## BaIn3Ru (space group Pm-3m, No. 221), neutral vacancy on the In sublattice (VIn), 40-atom cell
HSE12s results
D(E) averaged from about 0.4 eV below to about 0.4 eV above EF: 0.533 states/eV per atom